Simulation summary

1. PtNi2Al3 (P4/mmm): PBEsol resistivity from phonons at 300 K (in the basal plane) 10.74 μΩ cm, resistivity from phonons at 300 K (along c) 13.38 μΩ cm, electron-phonon coupling constant λ 0.560, electrons' mean free path at 300 K 11.91 nm
2. Hf2TaZr3N6 (R32): r2SCAN+SOC volume 11.6 Å³ per atom
3. AuAlS2 (P42/m): MACE-MPA-0+D3(BJ) (machine-learned potential) (remark: without LO-TO splitting) highest zone-center phonon frequency 468 cm⁻¹
4. SrCa2As2 (P-3m1): PET-OMat-S+D3(BJ) (machine-learned potential) formation energy -1.18 eV per atom
5. LaAuPd2 (R3m): SevenNet-0 (machine-learned potential) bulk modulus 81 GPa
6. InAlO3 (R-3): r2SCAN hole mass (harmonic mean over directions) 2.177 m_e
7. Fe3PtNi2 (P3m1): PBEsol+SOC density of states within about 0.2 eV of the Fermi level 0.994 states/eV per atom, largest spin moment on one atom 2.734 μB, largest orbital moment on one atom, in size 0.087 μB
8. Sn2PtS4Se2 (C2/m), biaxially strained by +1% in the (100) plane: GW (G0W0@HSE06) theoretical smallest direct gap 2.115 eV